Simulation summary

a-In-Ga-O (cation ratio In:Ga = 1:2), O atom (neighbours Ga at 1.91 Å (which has 4 O), In at 2.18 Å (5 O), In at 2.27 Å (6 O), In at 2.42 Å (4 O); 3.4 Å from the defect) at an O vacancy (charge +1; the missing O was bonded to 1 In and 2 Ga; nearest metals In at 2.1 Å, Ga at 2.3 Å, Ga at 2.4 Å, In at 3.1 Å and Ga at 3.5 Å) / HSE06 on r2SCAN geometries (remark: not checked against measurements; a learned potential made the glass; this form is never the stable one in HSE06) / isotropic ¹⁷O hyperfine coupling -72.4 MHz / principal ¹⁷O hyperfine value (smallest in size) -61.4 MHz / principal ¹⁷O hyperfine value (middle in size) -62.0 MHz / principal ¹⁷O hyperfine value (largest in size) -93.8 MHz
clean (110) surface of tungsten, Si atom (in C2H6Si; bonded to 2 C, and to 3 W of the surface) of the adsorbed product of the step SiMe3* → SiMe2* + Me* (earlier: SiMe3(NMe2) dissociates at its bond to NMe2), coverage = 0.88/nm2 / PBEsol ΔSCF on r2SCAN+rVV10 geometries (remark: not checked against measurements; the product may have lower forms) / core-level Si 2p3/2 binding-energy shift (relative to Si bonded to N and 3 C in gaseous SiMe3(NMe2), after adding the adsorbate-free surface's work function) -1.44 eV
reaction Al(Me-amd)(CH3)* → Al(CH3)* + Me-amd* on Ru(10-11), Me-amd: N,N'-dimethylacetamidinate / harmonic transition-state theory on RPBE//rev-vdW-DF2 / log10 of the forward rate constant in s⁻¹ (200 °C) 8.6 / log10 of the forward rate constant in s⁻¹ (300 °C) 9.4 / log10 of the forward rate constant in s⁻¹ (400 °C) 9.9 / log10 of the backward rate constant in s⁻¹ (300 °C, per site at unit coverages) 5.7
Rh on W's site in free-standing monolayer 2H-WSe2 / HSE06 (remark: such values missed their lab check) / transition level above valence band (0/-1) 1.34 eV / transition level below conduction band (0/-1) 0.73 eV / transition level relative to the vacuum level (0/-1) -4.13 eV / transition level above valence band (-1/-2) 2.36 eV / transition level below conduction band (-1/-2) -0.28 eV / transition level relative to the vacuum level (-1/-2) -3.12 eV
Ag₂BiO₃ (Pnna, #52), structure optimized with r2SCAN, axes chosen so that c > b > a / HSE06 + Boltzmann transport with a constant mean free path (remark: not checked against measurements; its Fermi surface is small, so slight doping could change this greatly) / transverse orbital magnetoresistance Δρ/ρ (averaged over three axes, with field times mean free path at 100 T nm) 8.8 % / transverse orbital magnetoresistance Δρ/ρ (averaged over three axes, with field times mean free path at 1000 T nm) 230 % / longitudinal orbital magnetoresistance Δρ/ρ (averaged over three axes, with field times mean free path at 100 T nm) 5.5 % / longitudinal orbital magnetoresistance Δρ/ρ (averaged over three axes, with field times mean free path at 1000 T nm) 48 %
gaseous Ge(SiMe3)Cl3, name: trichloro(trimethylsilyl)germane / binary-encounter-Bethe (BEB) theory on Hartree-Fock orbitals with an ωB97M-V threshold (remark: not checked against measurements) / electron-impact ionization rate coefficient (Maxwellian electrons, kT = 2 eV) 3.7e-16 m³/s / electron-impact ionization rate coefficient (Maxwellian electrons, kT = 3 eV) 3.6e-15 m³/s / electron-impact ionization rate coefficient (Maxwellian electrons, kT = 5 eV) 2.7e-14 m³/s / electron-impact ionization rate coefficient (Maxwellian electrons, kT = 10 eV) 1.6e-13 m³/s
fcc platinum, substitutional lithium / PBEsol (remark: this method missed its lab check) / relaxation volume -3.7 Å³ / slope of the formation energy with tensile biaxial strain in the (111) plane 52 meV/% / slope of the formation energy with tensile strain under uniaxial stress along [100] 12 meV/%
Si₃N₄ on polar Al₀.₂₅Ga₀.₇₅N surfaces, N atom (bonded to 2 Si at 1.64 to 1.65 Å with an angle of 137°; 3.0 Å from the defect's centre; 3.7 Å into the amorphous Si3N4 from the interface at the N face (000-1) of Al0.25Ga0.75N) at an N vacancy (charge -1; 1.8 Å into the amorphous Si3N4 from the interface at the N face (000-1) of Al0.25Ga0.75N) in a stack / HSE06 ΔSCF (remark: atoms' shifts narrowly missed their lab check; one small model of the interface; includes this model's interface dipole) / core-level N 1s binding-energy shift (relative to the mean line inside the Al0.25Ga0.75N without the defect) -2.23 eV
F on Se's site in free-standing monolayer 1T-HfSe2 / rev-vdW-DF2 (remark: depends on the cell's size; not checked against measurements) / formation energy when neutral (from F2 gas and solid Se) -2.43 eV
gas-phase formation of Ir(C₂H₅)F₅ and Al(C₂H₅)₂F from IrF₆ and Al(C₂H₅)₃ via ligand exchange / PBE0-D3(BJ)//ωB97X-D3(BJ) (remark: not checked against measurements; strong spin-orbit coupling is left out) / transition-state enthalpy at 298 K (relative to the separated reactants, quartet path, step 2 of 2) -210.8 kJ/mol
gaseous InMe3(PMe3), name: trimethyl(trimethylphosphine)indium / B2GP-PLYP-D3(BJ)//ωB97X-D3(BJ) (remark: not checked against measurements; the ion is at best metastable) / anion vertical detachment energy (the anion is in loosely held pieces) 1.10 eV
w-aluminum nitride, interstitial iron atom, 1 × 10^20 defects per cm^3, each with charge +1 and 3 unpaired electrons, no scattering by free carriers, mean over crystal directions / PBEsol (partly with r2SCAN force constants) + T-matrix and Boltzmann transport (remark: the same calculation in r2SCAN missed its lab check on dopants that give free carriers; the defect's scattering is probably a little low; leaves out scattering by the defect's spin or reorientation) / lattice thermal conductivity at 300 K (free paths limited by boundaries to 20 nm) 25.8 W/(m K) / lattice thermal conductivity at 300 K (free paths limited by boundaries to 100 nm) 50.3 W/(m K) / lattice thermal conductivity at 300 K (free paths limited by boundaries to 1000 nm) 82.4 W/(m K)
reaction Mo(PhEt)2* + O* → Mo(cyclo[C(CHCH3)CHCHCHCHCH])(PhEt)* + OH* on Mo(110) precovered with 4.6 O per nm², 1.75 nm² cell, PhEt: ethylbenzene / harmonic transition-state theory on rev-vdW-DF2 (remark: this method missed its lab check on clean surfaces' barriers; may be too fast, as any rise to the separated fragments isn't counted) / log10 of the forward rate constant in s⁻¹ (200 °C, per site at unit coverages) -2.6 / log10 of the forward rate constant in s⁻¹ (300 °C, per site at unit coverages) 0.1 / log10 of the forward rate constant in s⁻¹ (400 °C, per site at unit coverages) 2.0
gas-phase dissociative ionization e⁻ + Mo(iPrCp)2H2 → Mo(iPrCp)2H + H⁺ + 2 e⁻ / ωB97M-V//ωB97X-D3(BJ) (remark: not checked against measurements) / thermochemical threshold energy at 0 K 16.23 eV
TiO₂ in the rutile structure with Al on 2 of the Ti sites and 1 O site left vacant in 16 formula units, most stable configuration found, (100)-oriented film, +1% in-plane biaxial strain, P1 symmetry, axes of the ideal rutile cell / PBEsol on r2SCAN+rVV10 geometries (remark: this method missed its lab check; the rutile cell can't hold a distortion that may lower it) / optical permittivity along a 6.17 / optical permittivity along b 6.31 / optical permittivity along c 7.62
isolated Al adatom on Al(111) with 0.25 ML of Ge substituted into the surface layer / PBEsol (remark: the same calculation in r2SCAN+rVV10 missed its lab check on metal adatoms; the added element's arrangement is assumed) / adsorption energy from the free atom (negative if bound) -2.952 eV
Pca2_1 HfO₂ (101) slab in vacuum (8 cation layers), polar axis ∥ c, biaxial strain ε = +1.5%, 1 × (OH⁻ on the +P face, H⁺ on the −P face) added per 37 Å² surface cell / one-shot HSE06 on r2SCAN+rVV10 orbitals and geometries (remark: this method missed its lab check; sensitive to the arrangement of H; the k-mesh can miss a band edge) / ionisation energy (from the bulk band edge, polarization's positive face) 8.35 eV / ionisation energy (from the bulk band edge, polarization's negative face) 6.71 eV
RhCl(PF₃)₂ adsorbed on Rh(111) already carrying 5.1 H adatoms per square nanometre, in-plane cell area 1.57 nm² / RPBE//rev-vdW-DF2 (remark: the same calculation in rev-vdW-DF2 missed its lab check on clean surfaces; it may split as it lands) / adsorption energy (negative if bound) -1.34 eV / change in adsorption energy from the clean surface (positive if weaker) 0.14 eV
bare Ru(0001) versus α-cristobalite SiO2(101) with 4.9 Cl per nm², initial uptake of tricarbonyl(trimethylenemethane)ruthenium with no inhibitor, under 10 Pa of precursor / transition-state theory on rev-vdW-DF2//r2SCAN+rVV10 (no better than guessing on published processes) (remark: this method missed its lab check on sticking probabilities; first steps on ideal surfaces, not a film's selectivity; this approach missed its lab check on selectivity; uptake on Ru(0001) may be too high) / log10 of the uptake rate on Ru(0001) over that on chlorinated cristobalite (150 °C) 21.4 / log10 of the uptake rate on Ru(0001) over that on chlorinated cristobalite (250 °C) 17.9 / log10 of the uptake rate on Ru(0001) over that on chlorinated cristobalite (350 °C) 15.5
InGaZnO4 (P2/m), Si on Ga's site next to interstitial O, Ga and Zn ordered in rows, charge -1, C1 symmetry, local vibrational mode: the highest of 4 / r2SCAN (remark: its lab check passed, but had no case like this) / isotope shift of the harmonic wavenumber (³⁰Si in place of ²⁸Si at the defect's Si) -2.3 cm-1 / isotope shift of the harmonic wavenumber (¹⁸O in place of ¹⁶O at the defect's O) -38.5 cm-1 / isotope shift of the harmonic wavenumber (¹⁸O in place of ¹⁶O at an O 1.66 Å from the defect's Si) -5.0 cm-1
CH₃ adsorbed on α-cristobalite SiO₂(101) with 2.4 –OSi(CH3)3 and 2.4 –OH per nm², associative (non-dissociative) adsorption at 0.61 nm⁻² / r2SCAN+rVV10 (remark: not checked against measurements; distant slab atoms move, so it may depend on the cell's size; one of several forms of this termination; at best metastable, as a reacted form is lower in r2SCAN+rVV10) / adsorption energy (negative if bound) -0.25 eV
Na substituting for Ti in amorphous Ti₄₂Si₈N₅₀, mean of the per-site values / PBEsol on r2SCAN geometries (remark: not checked against measurements; a learned potential made the glass) / substitution energy (against bulk Na and bulk Ti) 2.27 eV
Mn substituting for Ru at the metastable form of the coincidence interface of RuAl(110) with O-terminated α-quartz SiO2(0001), Ru-site substitutional solute 0.5 Å off the interface plane, 1 solute per 1.26 nm², 10:6 surface-cell ratio, 0° in-plane rotation, SiO₂ under 1.1% and -1% strain / r2SCAN (remark: not checked against measurements; an idealized interface, with no sites tried inside the SiO2; the partner has distorted; the clean interface may be only metastable; the host has moments that may be an artifact; the interface was relaxed in a higher electronic state) / segregation energy from a substitutional site in bulk RuAl (negative if bound) -1.81 eV
non-crystalline In–Ga–Zn oxide with [In]:[Ga]:[Zn] = 4:2:3, O atom (bonded to 2 In, 1 Ga and 1 Zn; 2.86 Å from the defect) at an O vacancy holding two H (charge +2; as one H on metal and a hydroxyl; the missing O was bonded to 1 In, 1 Ga and 2 Zn; nearest metals Ga at 1.8 Å, Zn at 2.1 Å, In at 2.5 Å, Zn at 2.9 Å and Zn at 3.5 Å) / r2SCAN (remark: such values missed their lab check; a learned potential made the glass; the sign means little, as η is near 1) / quadrupole coupling C_Q of ¹⁷O 2.92 MHz / field-gradient asymmetry η 0.91
gaseous GeH2Me2, name: dimethylgermane / ωB97M-V//ωB97X-D3(BJ) (remark: not checked against measurements) / vertical ionization energy 10.70 eV / adiabatic ionization energy 9.60 eV
non-crystalline In–Ga–Zn oxide with [In]:[Ga]:[Zn] = 1:1:2, O atom (bonded to 2 In and 1 Ga at 1.85 to 2.22 Å), pristine, quenched model 6 / HSE06 on r2SCAN geometries (remark: such values missed their lab check; a learned potential made the glass) / quadrupole coupling C_Q of ¹⁷O 6.08 MHz
Ir(MeCp)(chd) adsorbed on Ir(111) precovered with 5.6 NH per nm², 1.61 nm² cell, chd: 1,3-cyclohexadiene / r2SCAN+rVV10//rev-vdW-DF2 (remark: the same calculation in rev-vdW-DF2 missed its lab check on clean surfaces; the layer has a lower arrangement that the search missed; the search may have missed a lower arrangement of the layer) / adsorption energy (negative if bound) -1.21 eV
Ru/a-Al₂O₃/Ru junction with (0001)-oriented electrodes, Al atom (bonded to 5 O at 1.80 to 1.91 Å; 3.9 Å into the amorphous Al2O3 from the electrode's outer plane) in a stack / PBEsol ΔSCF on r2SCAN geometries (remark: atoms' shifts narrowly missed their lab check; one small model of the interface; the stack has a lower, rebuilt form; the shift's zero is unsure by a few tenths of an eV; the frozen core made Al's shifts 12% off in test molecules) / core-level Al 2p binding-energy shift (relative to the mean line 3 to 5.5 Å from the metal in the amorphous Al2O3) -0.31 eV / initial-state part of the Al 2p shift (relative to the mean line 3 to 5.5 Å from the metal in the amorphous Al2O3) -0.24 eV / final-state (screening) part of the Al 2p shift (relative to the mean line 3 to 5.5 Å from the metal in the amorphous Al2O3) -0.07 eV
ScAu₄ (I4/m, #87), r2SCAN-optimized geometry / LAK + Boltzmann transport with a constant mean free path (remark: not checked against measurements) / transverse orbital magnetoresistance Δρ/ρ (averaged over three axes, with field times mean free path at 100 T nm) 1.2 % / transverse orbital magnetoresistance Δρ/ρ (averaged over three axes, with field times mean free path at 1000 T nm) 30 % / longitudinal orbital magnetoresistance Δρ/ρ (averaged over three axes, with field times mean free path at 100 T nm) 0.86 % / longitudinal orbital magnetoresistance Δρ/ρ (averaged over three axes, with field times mean free path at 1000 T nm) 20 %
peracetic acid oxidation of the Ge–Ge bond of the Ge model cluster GeF₃–GeH₃ in water, microsolvated by 3 additional H2O, c(etchant) = 1 mol/L, oxidation in multiple steps / ωB97M-V/SMD//B3LYP-D4 (remark: this method missed its lab check; in ωB97M-V/SMD it lies below a neighboring minimum, so is no barrier from that side) / Gibbs energy of the second transition state relative to the separated reactants (H transfer, 25 °C) 11.0 kJ/mol
gaseous InMe2(GeH3)⁻, doublet, anion of: (germyl)dimethylindium / ωB97X-D3(BJ) / Hirshfeld charge on the In atom 0.08 e / Hirshfeld charge on each methyl ligand -0.33 e / Hirshfeld charge on the germyl ligand -0.41 e / Hirshfeld spin population on the In atom 0.71 / Hirshfeld spin population on each methyl ligand 0.08 / Hirshfeld spin population on the germyl ligand 0.13
clean (0001) surface of cobalt, Si atom (bonded to N and 3 C) of intact adsorbed SiMe3(NMe2), coverage = 1.19/nm2 / RPBE ΔSCF on r2SCAN+rVV10 geometries (remark: its lab check passed, but had no case like this; the hole is probably overscreened in this small cell) / core-level Si 2p3/2 binding energy (from the Fermi level, calibrated to one measured line) 101.06 eV